Formula; Space group; Case; Theory; Remark; Ionization potential [eV]
Au2ZnAt4; I-42m; (101) surface, 11.4 Å slab; r2SCAN; -; 5.3
FrAsH; C2/m; (010) surface, 11.5 Å slab; HSEsol; -; 2.3
CdHg2STe2; Imm2; (100) surface, 11.2 Å slab; LDA; -; 5.3
silver cadmium iodide (Ag2CdI4); I-42m; (101) surface, 22.7 Å slab; r2SCAN; -; 6.3
CdZn4S3Te2; Imm2; (100) surface, 8.1 Å slab; HISS+SOC; -; 6.0
Rb5H3Cl2; C2/m; (100) surface, 18.7 Å slab; HSE06; -; 3.4
CdHgTe2; Pnma; (001) surface, 12.0 Å film; PBEsol; -; 4.8
Cd2Zn3S2Te3; R3m; (11-20) surface, 8.4 Å slab; r2SCAN; -; 5.7
Pb5CdSe6 (lead cadmium selenide); C2/m; (010) surface, 12.8 Å slab; BLYP; -; 4.4
HgAsP; R3m; (11-20) surface, 10.2 Å film; LDA; -; 4.8
Cd3ZnS3Te; R3m; (11-20) surface, 8.3 Å slab; r2SCAN; -; 6.3
CaGaI3 (calcium gallium iodide); C2/m; (110) surface, 6.5 Å slab; LDA; -; 6.2
Mo3Re2S10 (molybdenum rhenium sulfide); Cm; two-dimensional structure, 2-layer stack; r2SCAN+D3(BJ); -; 4.5
thallium hexafluorogermanate (Tl2GeF6); P-3m1; (11-20) surface, 11.6 Å slab; N12; -; 7.6
SrMgZn2F8; Cmmm; (010) surface, 10.6 Å film; HLE17; -; 9.9
VSnPtSe6; Cm; sheet, 1 layer; LDA; doubtful; 5.3